Relaxed structures from a DFT study of these cases:
- an O vacancy with added H near the interface of SiO2 on the polar faces of Al0.25Ga0.75N
- an O vacancy near the interface of SiO2 on the polar faces of Al0.25Ga0.75N

They can include metastable forms and reference structures, such as a clean host or a free molecule. Learned potentials proposed many of the starting structures, and made any amorphous part.

A periodic cell (Al20Ga59H7N75O73Si33, charge -1), relaxed in r2SCAN:
267
Lattice="11.4786 0 0 -0.4415 11.4701 0 0.8757 -0.6175 24.9292" pbc="T T T"
N 8.465 7.194 0.486
N 2.28 8.804 0.474
N 9.412 4.163 0.69
N 3.302 5.705 0.724
N 0.157 6.428 0.72
N 5.401 7.933 0.706
N 4.611 11.042 0.719
N 4.109 2.652 0.839
N 1.026 3.37 0.845
N 6.241 4.903 0.757
N 1.846 0.362 0.893
N 10.371 1.121 0.919
N 7.221 1.916 0.878
N 10.711 9.539 0.864
N 7.772 10.319 0.87
Ga 8.029 5.411 1.247
Ga 10.268 7.692 1.23
Ga 4.08 9.3 1.244
Ga 6.773 0.083 1.326
Ga 3.714 0.808 1.273
Ga 1.922 7.011 1.28
Ga 7.194 8.527 1.316
Al 1.02 10.03 1.284
Al 0.594 1.623 1.445
Ga 9.01 2.386 1.388
Ga 2.795 3.943 1.381
Ga 11.16 4.681 1.352
Al 5.018 6.18 1.378
Al 9.463 10.847 1.435
Ga 5.874 3.154 1.451
N 8.029 5.443 3.246
N 10.261 7.706 3.22
N 1.084 9.96 3.216
N 6.772 0.089 3.316
N 3.703 0.858 3.289
N 0.615 1.635 3.321
N 8.968 2.402 3.345
N 2.807 3.982 3.332
N 11.167 4.679 3.297
N 4.999 6.213 3.285
N 1.964 6.997 3.271
N 7.147 8.479 3.274
N 4.09 9.208 3.261
N 9.436 10.79 3.318
N 5.886 3.199 3.383
Ga 1.939 0.315 3.865
Ga 10.315 1.119 3.924
Ga 7.195 1.871 3.947
Ga 4.11 2.64 3.935
Ga 1.033 3.421 3.934
Ga 9.384 4.202 3.919
Al 6.308 4.963 3.904
Al 3.256 5.731 3.898
Ga 0.155 6.472 3.875
Ga 8.5 7.216 3.895
Al 5.411 7.982 3.876
Al 2.37 8.747 3.893
Ga 10.767 9.491 3.862
Ga 7.647 10.276 3.913
Ga 4.562 11.023 3.893
N 1.925 0.33 5.826
N 6.317 4.963 5.812
N 3.223 5.744 5.811
N 5.406 8.016 5.795
N 2.391 8.727 5.827
N 10.761 9.503 5.82
N 10.308 1.106 5.869
N 7.18 1.838 5.899
N 4.105 2.644 5.887
N 0.989 3.436 5.876
N 9.433 4.208 5.876
N 0.176 6.443 5.859
N 8.512 7.238 5.857
N 7.613 10.302 5.884
N 4.587 11.002 5.886
Al 11.175 4.687 6.449
Al 1.918 6.971 6.422
Al 4.132 9.251 6.448
Ga 9.419 10.774 6.446
Al 6.752 0.084 6.473
Ga 3.689 0.831 6.469
Ga 0.607 1.614 6.465
Ga 8.968 2.391 6.45
Ga 5.888 3.179 6.484
Ga 2.773 3.949 6.454
Ga 8.069 5.454 6.514
Ga 5.002 6.236 6.498
Ga 10.292 7.734 6.459
Ga 7.166 8.501 6.499
Ga 1.044 10.023 6.452
N 11.175 4.657 8.341
N 1.922 6.95 8.331
N 6.751 0.102 8.382
N 3.662 0.878 8.438
N 0.64 1.57 8.418
N 8.967 2.378 8.378
N 5.856 3.221 8.449
N 2.802 3.91 8.396
N 10.267 7.762 8.414
N 4.171 9.224 8.373
N 1.056 10.086 8.427
N 9.429 10.76 8.393
N 8.026 5.436 8.476
N 5.053 6.237 8.505
N 7.124 8.474 8.474
Al 4.108 2.667 8.942
Ga 0.108 6.454 8.94
Ga 2.372 8.752 8.915
Al 1.947 0.361 9.044
Ga 10.3 1.097 8.97
Ga 7.198 1.902 9.025
Ga 1.024 3.381 9.037
Ga 9.407 4.157 9.019
Ga 3.268 5.674 9.034
Ga 7.647 10.276 9.005
Ga 4.553 11.036 9.026
Al 6.311 4.942 9.139
Ga 8.504 7.233 9.11
Ga 10.769 9.529 9.073
Al 5.413 7.999 9.155
N 4.077 2.718 10.784
N 10.29 1.112 10.88
N 9.425 4.094 10.935
N 0.144 6.48 10.868
N 2.352 8.679 10.856
N 7.681 10.283 10.931
N 1.978 0.379 11.001
N 7.246 1.907 10.982
N 0.985 3.297 10.989
N 3.195 5.712 11.028
N 4.524 11.014 11.027
N 6.307 4.924 11.108
N 8.525 7.237 11.058
N 10.817 9.569 11.08
Al 1.867 6.945 11.181
N 5.333 8.069 11.159
Ga 6.785 0.107 11.539
Ga 3.79 0.99 11.498
Ga 11.191 4.663 11.521
Ga 9.424 10.824 11.528
Al 0.539 1.527 11.567
Al 9.012 2.36 11.565
Ga 5.811 3.073 11.588
Ga 1.167 10.04 11.577
Ga 2.739 3.882 11.664
Ga 8.155 5.399 11.669
Ga 10.323 7.731 11.745
Ga 7.208 8.536 11.704
Al 3.932 9.325 11.665
Ga 4.965 6.205 11.817
O 5.069 1.982 13.046
O 2.656 9.729 13.116
O 11.699 0.929 13.182
H 2.79 3.78 13.184
O 6.943 -0.055 13.312
O 9.306 2.12 13.258
O 11.393 5.128 13.261
H 10.532 7.847 13.259
O 8.698 5.245 13.384
O 7.497 8.916 13.478
O 4.971 6.017 13.649
O 9.07 11.026 13.789
Si 10.287 1.065 13.975
Si 7.48 10.408 14.076
Si 10.09 5.227 14.192
O 3.278 7.693 14.636
Si 5.208 2.278 14.655
Si 3.005 9.276 14.69
O 6.39 3.416 14.771
O 4.391 10.058 14.887
Si 4.137 6.353 14.99
O 3.738 2.728 15.162
O 10.166 3.994 15.228
O 10.107 6.542 15.175
O 2.995 5.231 15.302
O 10.636 1.455 15.504
O 5.609 1.025 15.58
O 6.883 10.469 15.598
O 1.163 3.233 15.715
Si 2.698 3.741 15.871
O 7.757 5.597 15.89
O 1.918 9.551 15.851
Si 5.335 10.92 15.883
Si 11.074 2.947 16.026
Si 7.127 4.082 16.065
Si 8.957 6.669 16.289
O 5.045 6.591 16.356
O 8.659 8.269 16.514
O 10.961 9.628 16.643
O 8.142 3.02 16.739
O 5.925 4.273 17.14
Si 1.001 9.4 17.199
Si 9.509 9.391 17.344
O 4.757 10.575 17.348
O 2.987 3.743 17.44
O 10.623 3.057 17.589
O 8.679 10.763 17.593
Si 5.586 5.761 17.683
O 9.471 6.178 17.745
O 1.12 7.946 17.955
Si 9.064 2.967 18.085
O 1.435 10.57 18.256
O 6.923 6.279 18.497
O 4.393 5.611 18.749
Si 3.139 4.574 18.802
O 9.897 8.917 18.847
Si 5.339 -0.457 18.914
Si 8.474 0.024 18.916
O 8.863 1.582 18.865
Si 8.437 5.786 18.934
O 6.902 -0.141 19.012
O 1.833 5.517 18.992
O 8.585 4.172 19.073
O 4.518 0.918 19.178
Si 1.406 7.047 19.31
Si 1.672 -0.358 19.795
O 4.401 9.745 19.816
O 3.403 3.422 19.888
O 2.148 1.159 20.071
O 2.648 7.756 20.058
Si 3.634 1.846 20.216
Si 9.95 9.863 20.181
O 8.624 10.766 20.238
O 11.151 10.938 20.155
O 8.917 6.517 20.286
O 11.584 6.886 20.284
Si 3.237 9.096 20.749
H 6.755 2.203 20.813
O 2.045 10.181 20.824
Si 10.197 7.148 21.071
O 10.073 8.745 21.318
O 4.413 1.852 21.624
O 6.17 -0.082 21.833
Si 6.029 1.513 21.903
O 3.603 8.717 22.285
O 10.085 6.509 22.58
O 5.407 4.238 23.218
O 1.603 7.211 23.192
O 6.67 2.033 23.328
O 11.513 4.272 23.256
O 6.007 8.777 23.29
O 10.263 1.936 23.389
O 8.845 4.207 23.408
O 2.793 4.634 23.364
O 7.35 6.334 23.38
O 1.665 0.786 23.508
O 4.647 6.635 23.545
Ga 5.691 10.582 23.484
Si 2.671 8.327 23.579
O 8.671 8.383 23.557
O 10.192 10.431 23.572
O 4.326 -0.071 23.737
Ga 7.08 3.8 23.733
Ga 1.237 5.515 23.7
Si 8.917 6.797 23.675
O 7.996 -0.539 23.75
Si 10.241 3.482 23.801
Si 4.234 5.077 23.845
O 1.793 9.703 23.761
Ga 11.353 0.588 23.861
Si 6.1 7.327 23.851
Si 2.783 -0.249 24.032
Si 8.736 9.919 24.016
H 5.08 2.034 24.744
H 1.932 2.732 24.748
H 8.044 1.252 24.779
H 11.555 9.02 24.772

A periodic cell (Al20Ga59H7N75O73Si33, charge +1), relaxed in HSE06:
267
Lattice="11.4786 0 0 -0.4415 11.4701 0 0.8757 -0.6175 24.9292" pbc="T T T"
N 2.307 8.833 0.446
N 8.491 7.191 0.486
N 4.636 11.061 0.645
N 9.406 4.16 0.677
N 6.244 4.896 0.743
N 3.301 5.717 0.724
N 0.162 6.443 0.707
N 5.421 7.941 0.685
N 10.758 9.568 0.844
N 7.787 10.343 0.838
N 1.915 0.415 0.852
N 10.394 1.135 0.92
N 7.232 1.904 0.872
N 4.135 2.683 0.934
N 1.043 3.394 0.852
Ga 10.298 7.714 1.238
Ga 11.158 4.698 1.347
Ga 8.037 5.413 1.256
Ga 1.919 7.026 1.277
Ga 7.224 8.523 1.312
Ga 4.087 9.28 1.252
Al 1.058 10.061 1.284
Ga 6.82 0.097 1.406
Ga 3.751 0.851 1.363
Ga 9.029 2.397 1.406
Ga 2.794 3.975 1.434
Al 5.023 6.178 1.383
Al 9.497 10.861 1.441
Al 0.612 1.655 1.459
Ga 5.913 3.173 1.502
N 8.039 5.454 3.236
N 10.277 7.724 3.21
N 4.109 9.23 3.23
N 1.109 9.988 3.196
N 6.781 0.094 3.326
N 3.734 0.86 3.304
N 0.638 1.644 3.317
N 8.982 2.408 3.344
N 11.174 4.692 3.285
N 5.012 6.224 3.276
N 1.975 7.016 3.255
N 7.162 8.493 3.253
N 9.448 10.8 3.307
N 5.913 3.21 3.407
N 2.816 4 3.359
Ga 1.952 0.329 3.891
Ga 10.332 1.128 3.932
Ga 1.036 3.44 3.949
Ga 9.396 4.214 3.928
Al 6.325 4.981 3.924
Al 3.266 5.754 3.914
Ga 0.166 6.484 3.88
Ga 8.517 7.226 3.896
Al 5.43 7.991 3.875
Al 2.383 8.76 3.892
Ga 10.786 9.504 3.864
Ga 7.671 10.275 3.932
Ga 4.579 11.022 3.94
Ga 7.219 1.886 3.98
Ga 4.129 2.665 3.962
N 1.94 0.344 5.826
N 6.327 4.978 5.814
N 3.235 5.761 5.811
N 0.188 6.456 5.847
N 8.524 7.251 5.843
N 5.418 8.031 5.779
N 2.405 8.743 5.811
N 10.778 9.517 5.808
N 10.322 1.118 5.861
N 7.194 1.846 5.906
N 4.117 2.655 5.891
N 0.998 3.448 5.874
N 9.443 4.219 5.869
N 7.627 10.313 5.877
N 4.6 11.012 5.891
Al 1.929 6.986 6.426
Ga 9.436 10.786 6.45
Al 6.769 0.092 6.488
Ga 3.7 0.846 6.486
Ga 0.618 1.628 6.475
Ga 8.986 2.403 6.461
Ga 5.9 3.194 6.496
Ga 2.781 3.965 6.46
Al 11.185 4.701 6.454
Ga 8.081 5.468 6.517
Ga 5.013 6.251 6.505
Ga 10.305 7.747 6.459
Ga 7.177 8.509 6.501
Al 4.144 9.256 6.456
Ga 1.057 10.035 6.46
N 11.183 4.671 8.335
N 1.929 6.966 8.326
N 6.759 0.112 8.379
N 3.671 0.89 8.433
N 0.649 1.583 8.413
N 8.977 2.388 8.375
N 5.865 3.232 8.444
N 2.809 3.925 8.39
N 10.276 7.772 8.401
N 4.178 9.234 8.364
N 1.066 10.097 8.421
N 9.439 10.772 8.38
N 8.034 5.446 8.465
N 5.061 6.25 8.493
N 7.134 8.483 8.46
Al 4.115 2.682 8.941
Ga 0.117 6.465 8.939
Ga 2.383 8.764 8.917
Al 1.954 0.376 9.042
Ga 10.309 1.106 8.972
Ga 7.207 1.913 9.022
Ga 1.031 3.397 9.036
Ga 9.415 4.17 9.017
Ga 3.277 5.689 9.032
Ga 7.658 10.286 8.996
Ga 4.559 11.044 9.024
Al 6.319 4.956 9.139
Ga 8.514 7.24 9.102
Ga 10.773 9.539 9.069
Al 5.422 8.011 9.152
N 4.082 2.728 10.777
N 10.297 1.121 10.872
N 9.43 4.109 10.925
N 0.153 6.489 10.863
N 2.356 8.695 10.855
N 7.69 10.293 10.91
N 1.986 0.392 10.993
N 7.25 1.916 10.97
N 0.988 3.316 10.979
N 3.2 5.729 11.012
N 8.534 7.239 11.04
N 4.524 11.024 11.006
N 6.308 4.935 11.1
N 5.341 8.081 11.139
N 10.817 9.58 11.064
Al 1.873 6.957 11.174
Ga 6.787 0.112 11.506
Ga 3.798 1 11.49
Al 9.018 2.374 11.544
Ga 11.192 4.676 11.524
Ga 1.161 10.054 11.531
Ga 9.427 10.836 11.53
Al 0.544 1.548 11.55
Ga 5.815 3.083 11.574
Ga 2.744 3.897 11.647
Ga 8.156 5.407 11.665
Ga 10.328 7.739 11.735
Ga 7.218 8.54 11.669
Al 3.942 9.337 11.665
Ga 4.966 6.221 11.801
O 5.063 1.987 13.03
O 2.74 9.71 13.128
O 11.711 0.967 13.168
O 9.304 2.143 13.236
H 2.801 3.792 13.171
O 6.909 -0.103 13.274
O 11.36 5.139 13.264
H 10.543 7.853 13.253
O 8.674 5.237 13.384
O 7.548 8.908 13.433
O 4.944 6.072 13.631
O 9.079 11.049 13.686
Si 10.291 1.091 13.934
Si 7.508 10.402 14.002
Si 10.061 5.229 14.196
Si 5.183 2.26 14.641
O 3.225 7.675 14.713
Si 2.994 9.26 14.712
O 6.342 3.413 14.792
Si 4.115 6.343 14.983
O 4.379 10.004 15.024
O 3.706 2.673 15.156
O 10.153 4.004 15.245
O 10.056 6.546 15.178
O 2.995 5.191 15.256
O 5.61 1 15.546
O 10.606 1.447 15.476
O 6.955 10.476 15.53
O 1.138 3.21 15.714
Si 2.674 3.715 15.832
O 1.821 9.556 15.798
Si 5.418 10.913 15.847
O 7.723 5.57 15.912
Si 11.047 2.932 16.016
Si 7.093 4.059 16.082
O 5.032 6.552 16.346
Si 8.916 6.649 16.296
O 8.594 8.243 16.545
O 8.111 2.991 16.742
O 10.848 9.68 16.684
Si 0.911 9.398 17.144
O 5.913 4.248 17.181
O 2.968 3.752 17.404
Si 9.401 9.379 17.378
O 5.063 10.602 17.39
O 10.591 3.004 17.585
Si 5.571 5.747 17.678
O 8.485 10.696 17.697
O 9.44 6.163 17.752
O 1.024 7.942 17.901
Si 9.036 2.946 18.078
O 1.407 10.531 18.22
O 6.895 6.263 18.514
Si 3.105 4.607 18.741
O 4.364 5.626 18.738
Si 5.361 -0.44 18.916
O 8.8 1.572 18.887
O 1.798 5.538 18.944
Si 8.407 5.761 18.93
O 9.819 8.907 18.874
Si 8.423 0.025 19.025
O 4.471 0.911 19.065
O 8.561 4.147 19.072
Si 1.344 7.058 19.246
O 6.855 -0.077 19.431
Si 1.648 -0.382 19.737
O 3.359 3.436 19.827
O 4.397 9.768 19.809
O 2.084 1.162 19.945
Si 3.55 1.856 20.028
O 2.577 7.803 19.987
Si 9.934 9.834 20.201
O 11.153 10.88 20.158
O 8.888 6.48 20.293
O 11.555 6.88 20.259
O 8.642 10.787 20.329
Si 3.21 9.095 20.702
O 2.085 10.248 20.801
Si 10.17 7.116 21.05
O 10.046 8.71 21.331
H 6.625 -0.245 21.374
O 4.343 1.835 21.45
O 5.93 -0.241 22.059
O 3.616 8.68 22.226
Si 5.251 1.213 22.576
O 10.086 6.472 22.568
O 5.345 4.159 23.246
O 1.577 7.286 23.238
O 6.091 8.652 23.165
O 6.455 1.94 23.325
O 11.476 4.289 23.271
O 10.243 1.917 23.378
O 8.785 4.081 23.367
O 2.764 4.679 23.359
O 7.396 6.269 23.399
O 8.186 -0.57 23.541
O 1.619 0.876 23.5
O 4.686 6.596 23.53
O 4.232 0.457 23.631
Si 2.701 8.36 23.553
O 8.702 8.352 23.57
O 10.334 10.376 23.606
Ga 7.032 3.76 23.734
Ga 1.202 5.555 23.686
Si 8.953 6.769 23.682
O 1.983 9.832 23.69
Ga 6.027 10.342 23.693
Si 10.22 3.461 23.791
Si 6.143 7.241 23.844
Ga 11.335 0.603 23.876
Si 4.208 5.068 23.859
Si 2.751 -0.099 24.03
Si 8.873 9.877 24.001
H 8.082 1.248 24.779
H 1.947 2.768 24.759
H 11.584 9.045 24.754
H 5.106 2.112 24.854

A periodic cell (Al20Ga59H7N75O73Si33, net moment 1 μB), relaxed in HSE06:
267
Lattice="11.4786 0 0 -0.4415 11.4701 0 0.8757 -0.6175 24.9292" pbc="T T T"
N 8.492 7.172 0.492
N 2.298 8.834 0.453
N 4.621 11.058 0.597
N 9.403 4.151 0.698
N 6.236 4.887 0.748
N 3.288 5.714 0.735
N 0.158 6.442 0.719
N 5.419 7.926 0.696
N 1.88 0.409 0.876
N 10.368 1.129 0.939
N 7.222 1.899 0.878
N 1.032 3.389 0.861
N 10.754 9.559 0.852
N 7.781 10.315 0.855
N 4.13 2.69 0.961
Ga 10.289 7.709 1.239
Ga 4.091 9.294 1.221
Ga 3.743 0.843 1.32
Ga 11.153 4.695 1.349
Ga 8.024 5.401 1.252
Ga 1.917 7.031 1.277
Ga 7.217 8.505 1.31
Al 1.051 10.06 1.286
Ga 6.791 0.079 1.357
Ga 9.009 2.388 1.415
Ga 2.785 3.968 1.435
Al 5.017 6.166 1.381
Al 9.484 10.85 1.441
Al 0.589 1.65 1.464
Ga 5.906 3.167 1.503
N 8.033 5.447 3.242
N 10.271 7.718 3.217
N 4.104 9.224 3.223
N 1.101 9.98 3.204
N 6.772 0.085 3.306
N 3.725 0.852 3.291
N 0.625 1.641 3.326
N 11.168 4.689 3.292
N 5.004 6.215 3.281
N 1.969 7.012 3.261
N 7.157 8.48 3.258
N 9.442 10.791 3.313
N 8.972 2.403 3.356
N 5.907 3.203 3.415
N 2.806 3.995 3.367
Ga 1.949 0.325 3.876
Ga 10.322 1.12 3.928
Ga 4.121 2.653 3.947
Ga 1.028 3.434 3.948
Ga 9.389 4.208 3.925
Al 6.318 4.973 3.92
Al 3.26 5.748 3.91
Ga 0.162 6.48 3.877
Ga 8.51 7.219 3.893
Al 5.421 7.985 3.865
Al 2.382 8.757 3.884
Ga 10.78 9.498 3.861
Ga 7.658 10.27 3.914
Ga 4.572 11.017 3.918
Ga 7.207 1.87 3.968
N 1.937 0.338 5.821
N 6.323 4.972 5.815
N 3.231 5.755 5.812
N 0.184 6.45 5.85
N 8.521 7.244 5.846
N 5.413 8.024 5.776
N 2.402 8.737 5.81
N 10.773 9.51 5.809
N 10.317 1.11 5.862
N 7.189 1.837 5.903
N 4.112 2.647 5.886
N 0.993 3.442 5.877
N 9.439 4.213 5.871
N 7.621 10.306 5.871
N 4.596 11.006 5.883
Al 11.181 4.694 6.449
Al 1.926 6.981 6.418
Al 4.141 9.252 6.445
Ga 1.054 10.03 6.449
Ga 9.429 10.778 6.442
Al 6.764 0.084 6.479
Ga 3.697 0.838 6.474
Ga 0.615 1.62 6.466
Ga 8.98 2.395 6.451
Ga 5.895 3.185 6.484
Ga 2.779 3.957 6.451
Ga 8.077 5.462 6.512
Ga 5.01 6.246 6.496
Ga 10.301 7.742 6.454
Ga 7.173 8.505 6.491
N 11.181 4.664 8.332
N 1.929 6.959 8.322
N 6.759 0.105 8.374
N 3.671 0.882 8.429
N 0.647 1.575 8.409
N 8.976 2.382 8.37
N 5.864 3.226 8.438
N 2.809 3.917 8.386
N 10.274 7.768 8.4
N 4.178 9.228 8.359
N 1.064 10.09 8.414
N 9.437 10.764 8.378
N 8.033 5.441 8.464
N 5.06 6.244 8.49
N 7.132 8.479 8.456
Al 4.115 2.674 8.932
Ga 0.115 6.46 8.929
Ga 2.381 8.759 8.906
Al 1.953 0.366 9.034
Ga 10.307 1.099 8.962
Ga 7.206 1.907 9.014
Ga 1.031 3.388 9.027
Ga 9.414 4.162 9.009
Ga 3.277 5.681 9.022
Ga 7.656 10.279 8.992
Ga 4.561 11.037 9.015
Al 6.319 4.949 9.13
Ga 8.511 7.237 9.097
Al 5.422 8.005 9.143
Ga 10.774 9.534 9.065
N 4.085 2.721 10.77
N 2.357 8.686 10.842
N 10.297 1.113 10.864
N 9.431 4.102 10.919
N 0.153 6.485 10.851
N 7.692 10.289 10.909
N 1.987 0.383 10.985
N 7.253 1.911 10.962
N 0.99 3.306 10.971
N 3.202 5.72 11.006
N 8.532 7.239 11.037
N 4.529 11.018 11.005
N 6.312 4.928 11.091
N 5.341 8.076 11.134
N 10.823 9.576 11.063
Al 1.874 6.95 11.158
Ga 6.792 0.11 11.508
Ga 3.795 0.992 11.472
Al 0.545 1.536 11.541
Al 9.021 2.366 11.538
Ga 11.196 4.67 11.51
Ga 1.171 10.045 11.547
Ga 9.43 10.829 11.527
Ga 5.819 3.078 11.569
Ga 2.745 3.888 11.639
Al 3.94 9.33 11.649
Ga 8.16 5.403 11.654
Ga 10.33 7.734 11.726
Ga 7.217 8.539 11.673
Ga 4.971 6.214 11.79
O 5.083 1.999 13.028
O 2.698 9.715 13.104
O 11.711 0.941 13.154
O 9.316 2.133 13.228
H 2.8 3.778 13.163
O 11.382 5.145 13.244
H 10.542 7.849 13.244
O 6.934 -0.074 13.277
O 8.696 5.252 13.369
O 7.527 8.918 13.439
O 4.975 6.056 13.618
O 9.08 11.041 13.711
Si 10.298 1.079 13.934
Si 7.498 10.409 14.023
Si 10.084 5.235 14.178
Si 5.212 2.275 14.638
O 3.278 7.694 14.663
Si 3.009 9.274 14.686
O 6.382 3.419 14.779
O 4.386 10.052 14.93
Si 4.144 6.352 14.964
O 3.739 2.709 15.146
O 10.173 4.001 15.211
O 3.005 5.219 15.232
O 10.092 6.547 15.164
O 10.635 1.455 15.466
O 6.926 10.477 15.546
O 5.622 1.019 15.553
O 1.165 3.224 15.674
Si 2.695 3.741 15.815
O 1.877 9.547 15.81
O 7.758 5.581 15.895
Si 5.384 10.922 15.854
Si 11.078 2.944 15.992
Si 7.129 4.068 16.07
O 5.054 6.557 16.331
Si 8.95 6.662 16.282
O 8.641 8.257 16.521
O 8.15 3.003 16.729
O 10.919 9.648 16.652
O 5.943 4.256 17.161
Si 0.969 9.389 17.159
O 2.972 3.789 17.384
Si 9.472 9.384 17.353
O 4.919 10.578 17.354
O 10.635 3.04 17.559
O 8.607 10.731 17.633
Si 5.596 5.752 17.665
O 9.472 6.175 17.736
O 1.081 7.934 17.913
Si 9.083 2.956 18.061
O 1.437 10.534 18.228
O 6.925 6.269 18.492
Si 3.132 4.605 18.744
O 4.392 5.627 18.725
Si 5.386 -0.46 18.909
O 8.885 1.582 18.865
Si 8.438 5.772 18.914
O 9.874 8.906 18.85
Si 8.479 0.033 18.962
O 8.599 4.159 19.049
O 1.83 5.537 18.974
O 4.497 0.885 19.113
O 6.91 -0.072 19.191
Si 1.386 7.062 19.273
Si 1.694 -0.382 19.754
O 3.395 3.422 19.801
O 4.457 9.725 19.79
O 2.111 1.165 19.963
O 2.615 7.804 20.009
Si 3.592 1.846 20.073
Si 9.961 9.835 20.183
O 11.201 10.857 20.177
O 8.914 6.484 20.277
O 11.581 6.89 20.27
O 8.674 10.788 20.269
Si 3.276 9.098 20.714
O 2.151 10.253 20.799
Si 10.188 7.12 21.051
H 7.084 3.665 21.179
O 10.043 8.712 21.32
O 4.349 1.887 21.495
O 5.785 -0.258 22.106
O 3.638 8.651 22.239
Si 5.244 1.159 22.601
O 10.094 6.459 22.559
O 6.143 8.632 23.178
O 5.34 4.179 23.259
O 11.48 4.285 23.3
O 1.559 7.314 23.26
O 6.437 1.934 23.382
O 10.209 1.922 23.392
O 8.79 4.114 23.412
O 2.755 4.706 23.359
O 7.397 6.253 23.403
O 1.546 0.871 23.521
Ga 6.022 10.371 23.538
O 8.207 -0.571 23.587
O 4.681 6.605 23.555
O 8.732 8.323 23.579
Si 2.705 8.378 23.557
O 10.337 10.343 23.642
O 4.123 0.663 23.74
Ga 7.02 3.716 23.713
Ga 1.196 5.574 23.694
Si 8.955 6.736 23.68
O 2.021 9.863 23.682
Si 10.216 3.463 23.813
Ga 11.278 0.588 23.889
Si 4.202 5.076 23.866
Si 6.151 7.231 23.85
Si 2.72 -0.056 24.048
Si 8.866 9.847 24.016
H 8.061 1.252 24.784
H 1.935 2.754 24.766
H 11.575 9.04 24.762
H 5.098 2.112 24.878
